{"compound": "4H-SiC", "space_group": "P63mc", "system": "started as P63mc (form 1)", "method": "GFN1-xTB (tight binding)", "energy relative to the zinc blende structure [meV/atom]": 21.27}